Computed values

When rock-salt KH (100)/tetragonal Sr2TiO4 (001), coincidence cell 2 is calculated with r²SCAN+rVV10 with HSE06 band edges, the valence band offset ΔEv (positive if lower in Sr2TiO4) is -0.117 eV and the conduction band offset ΔEc (positive if lower in Sr2TiO4) is 0.855 eV.
We ran r²SCAN+rVV10 on face-centered cubic Ag (111)/tetragonal Pd4S (100) and found that its work per unit area to separate the interface into two free surfaces is 2.90 J/m2, its shortest nearest-neighbor distance across the interface is 2.72 Å and its contact potential difference Φ(Ag) − Φ(Pd4S) is -0.300 eV.